Compound & Space group & System & Functional & Remark & Result \\
\hline
HfF$_4$(100) surface & - & ligand transfer F* + SiCl4 → Cl* + SiFCl3, which hands Cl to a top Hf atom (originally bonded to 6 F), 1.52 nm^2 surface supercell & r2SCAN+rVV10 & - & ΔE$_{ZPE}$ for the barrier measured from the adsorbed state -0.01 eV; zero-point energy correction to the transition-state energy, relative to the separated reactants 0.02 eV; zero-point correction to the adsorption energy before reaction 0.03 eV; zero-point energy correction to the reaction energy, from separated reactants to separated products 0.01 eV \\
Br atom adsorbed on the Mo(321) surface & - & - & detailed balance with unit sticking on RPBE//rev-vdW-DF2 & the same calculation in rev-vdW-DF2 missed its lab check on binding energies & log₁₀ of the desorption rate coefficient in s⁻¹ at 200 °C -25.9; log₁₀ of the desorption rate coefficient in s⁻¹ at 300 °C -18.9; log₁₀ of the desorption rate coefficient in s⁻¹ at 400 °C -14.0 \\
amorphous In-Ga-Zn-O (In:Ga:Zn = 5:1:3) & - & O atom (bonded to 3 In; 1.51 Å from the defect) at interstitial H (charge -1; as a hydroxyl; nearest metals Zn at 2.4 Å, In at 2.6 Å, In at 2.7 Å, In at 2.7 Å and In at 2.8 Å) & r²SCAN & such values missed their lab check; a learned potential made the glass; it may ionize in a larger cell; metals trap two of the electrons, and in HSE06 such forms are almost never as stable as charge +1 & nuclear quadrupole coupling constant C_Q of ¹⁷O 3.69 MHz; EFG tensor asymmetry 0.35 \\
2H-MoSe2 & P63/mmc & Br on Se's site & r2SCAN+rVV10 with HSE06 band edges & this method missed its lab check & (+/0) level relative to the valence band maximum 1.05 eV; (+/0) level's depth below the conduction band minimum 0.35 eV \\
the reaction Pt(CH3)3(Cp)* + H* → Pt(CH3)2(Cp)* + CH4* on Si-terminated PtSi(011) (axes b < a < c) & - & - & r2SCAN+rVV10//rev-vdW-DF2 & this method puts whole depositions too far uphill & reaction energy relative to isolated adsorbed species, without coadsorbate interactions -1.98 eV \\
Ru(C2H5)Cp(CO)2 adsorbed on Ru(0001) precovered with 3.8 NH per nm² & - & cell cross-section 1.59 nm^2 & RPBE//rev-vdW-DF2 & the same calculation in rev-vdW-DF2 missed its lab check on clean surfaces & binding energy to the surface (negative if bound) 0.29 eV; adsorption energy penalty vs. the clean surface (positive = weaker binding) 0.64 eV \\
two-atom system of uncharged C and Mn in free space & - & putative electronic ground state & scalar-relativistic r2SCAN & - & HOMO energy at 1.4 Å -4.89 eV \\
alpha-aluminum(III) oxide & R-3c & vacant Al site (Va$_{Al}$), charge -1, spin 1, about C1 symmetry, nucleus: Al with 6 O at 1.84 to 1.99 Å, 1.87 Å from the atom with the most spin, mean of 2 alike & PBEsol on HSE06 geometries & the isotropic part lacks core polarization & ²⁷Al isotropic hyperfine coupling constant -7.98 MHz; axial part b of the aluminum-27 hyperfine interaction (A∥ = A$_{iso}$ + 2b) 0.45 MHz \\
dissociation of Ti(SH)⁺ into Ti and SH⁺ in the gas phase & - & - & ωB97M-V//ωB97X-D3(BJ) & not checked against measurements; a ground state's spin is unsure & fragmentation energy at 0 K 6.87 eV \\
Si$_3$Ge (P-4m2) doped with arsenic to 1.9×10²⁰ cm⁻³ (1.56% of the germanium sites) & - & periodically doped ordered alloy, neutral impurities, r2SCAN cell parameters from before doping, excluding SOC & LAK on r2SCAN geometries & not checked against measurements & root-mean-square matrix element for electron scattering by dopants, multiplied by the cell volume, at wavevector transfer 0.40 Å⁻¹ and 0.20 eV from the band edge 65 eV Å³ \\
polar orthorhombic (Pca21) Hf$_{0.5}$Zr$_{0.5}$O$_2$ with Gd on 6.25% of the cation sites and compensating vacancies on 1.56% of the O sites & - & on a (111) polar-phase template at +3% epitaxial strain, in its own energetically favored orientation, one Hf$_{15}$Zr$_{15}$Gd$_2$O$_{63}$ quasirandom configuration & r²SCAN & not checked against measurements & pseudocubic short-axis length 5.144 Å; intermediate pseudocubic lattice parameter 5.151 Å; pseudocubic long-axis length 5.348 Å \\
a-SiO$_2$ (4.1 OH/nm²) & - & bis(acetylacetonato)dicarbonylruthenium adsorbed, supercell area 1.45 nm², p$_{gas}$ = 10 Pa & transition-state theory on r2SCAN+rVV10 & not checked against measurements; one patch of a glass that a learned potential made; the slab has a lower form & log10 of the equilibrium fractional coverage by the intact molecule at 250 °C, ignoring reactions -4.5 \\
4H-SiC & P63mc & vanadium (V, which isn't a vacancy) on Si's site next to interstitial F, 4H polytype, charge +1, Cs symmetry & HSE06 at r2SCAN's lattice & further local modes may be missing & bond length r(F–C) in the defect centre 1.430 Å \\
clean (110) face of TiO$_2$ in the rutile structure & - & N atom (in C2H6N; bonded to 2 C, and to Ti of the surface) of the adsorbed product of the step SiMe3(NMe2) → SiMe3* + NMe2*, adsorbed at an areal density of 0.87/nm² & HSE06 ΔSCF on r2SCAN+rVV10 geometries & not checked against measurements; the product may have lower forms & XPS chemical shift of N 1s with respect to N bonded to 2 C and one Si in gaseous (dimethylamino)trimethylsilane -0.21 eV \\
a-HfO$_2$/a-SiO$_2$ between TiN(001) electrodes with 1.7 extra O atoms per nm² & - & Si atom (bonded to 4 O at 1.63 to 1.67 Å; 2.3 Å from the defect's centre; 3.5 Å into the amorphous SiO2 from the electrode's outer plane) at interstitial H (2.3 Å into the amorphous SiO2 from the electrode's outer plane) in a stack & LAK ΔSCF on r2SCAN geometries & atoms' shifts narrowly missed their lab check; one small model of the interface; the shift's zero is unsure by a few tenths of an eV; the frozen core made Si's shifts 12% too large in test molecules & Si 2p core-level shift relative to the mean binding energy 3 to 5.5 Å from the metal in defect-free amorphous SiO$_2$ 0.75 eV \\
c-elemental silicon & - & Ni–Al complex (Ni$_{i}$–Al$_{Si}$), charge 0, spin 1/2, about Cs symmetry, nucleus: Si with 4 Si at 2.36 Å, 5.88 Å from the atom with the most spin, mean of 2 alike & r2SCAN on HSE06 geometries & the isotropic part lacks core polarization & ²⁹Si a$_{iso}$ -12.4 MHz; ²⁹Si anisotropic hyperfine parameter b (with A∥ = a + 2b) -2.68 MHz \\
α-cobalt metal & - & Be substitutional (Be$_{Co}$) & RPBE & this method missed its lab check & hydrostatic strain-induced shift in formation energy at ΔV/V = -1.5% -57 meV; hydrostatic strain-induced shift in formation energy at ΔV/V = +1.5% 53 meV; E$_f$(ε) − E$_f$(0) for biaxial strain ε = -2% in the (001) plane -141 meV; E$_f$(ε) − E$_f$(0) for biaxial strain ε = +2% in the (001) plane 86 meV; change in defect formation energy at -1% strain under uniaxial stress along [100] -20 meV; change in defect formation energy at +1% strain under uniaxial stress along [100] 13 meV \\
2H-aluminium nitride & - & P on the N site (P$_{N}$), charge +3, spin 1/2, about C1 symmetry, nucleus: Al with 4 N at 1.87 to 1.91 Å, 4.98 Å from the atom with the most spin & PBEsol on HSE06 geometries & a lower, rearranged state exists & net spin within the atom's Voronoi cell 0.008 electrons \\
bixbyite dysprosium sesquioxide & - & Sb on the Dy site (Sb$_{Dy}$), at the 8a Wyckoff position with 6 O nearest neighbours, average distance 2.28 Å & DD-RSH-CAM & the host's gap may be too wide; 4f levels left out & (2+/0) level relative to the valence band maximum 4.39 eV; (2+/0) level's depth below the conduction band minimum 2.35 eV; (0/2-) level relative to the valence band maximum 5.67 eV; (0/2-) level's depth below the conduction band minimum 1.07 eV \\
dissociative attachment process e + SiFBr$_2$I → Br + SiFBrI⁻ in the gas phase & - & - & CCSD(T)//ωB97X-D3(BJ) & not checked against measurements & thermochemical threshold E$_{th}$(0 K) 0.80 eV \\
amorphous In-Zn oxide (In:Zn = 2:1) & - & O atom (bonded to 2 In and 2 Zn; 3.58 Å from the defect) at an O vacancy holding two H (charge +2; as one H on metal and a hydroxyl; the missing O was bonded to 2 In and 2 Zn; nearest metals In at 2.0 Å, Zn at 2.1 Å, In at 2.7 Å, Zn at 3.3 Å and Zn at 3.4 Å) & r²SCAN & not checked against measurements; a learned potential made the glass; without the cell's charged background, about 0.2 eV higher per unit of positive charge; with the core hole its sign may differ & ΔE$_B$(O 1s, initial state) with respect to the pristine-film O average -0.17 eV; initial-state chemical shift of the O 1s XPS binding energy from the same atom's defect-free value 0.20 eV \\
O vacancy with added H near the interface of orthorhombic Hf0.5Zr0.5O2(100) on amorphous SiO2 & - & at a depth of 0.3 Å in orthorhombic Hf$_{0.5}$Zr$_{0.5}$O$_2$, measured from interface 1 & HISS & one site in one model; the passivant doesn't stay bonded at the defect; includes a wider rearrangement of the stack; its depth differs with its charge; not checked against measurements & binding energy (positive if bound) relative to a free H atom (Fermi level at the VBM of orthorhombic Hf0.5Zr0.5O2) 6.65 eV; binding energy (positive if bound) relative to a free H atom (Fermi level at mid-gap of orthorhombic Hf0.5Zr0.5O2) 3.43 eV \\
gaseous Pt(vtms)(CO)3 & - & vtms: vinyltrimethylsilane & PBE0-D3(BJ) & - & permanent electric dipole moment 2.49 D; HOMO level -6.93 eV; calculated frontier orbital energy gap 6.00 eV; ZPVE 469.5 kJ/mol; S°(298 K) 590 J/(mol K); calculated harmonic wavenumber of the strongest IR absorption band 2112 cm^-1 \\
gaseous PtO & - & name: platinum monoxide & r2SCAN-D4//ωB97X-D3(BJ) & not checked against measurements & vertical IE 10.06 eV \\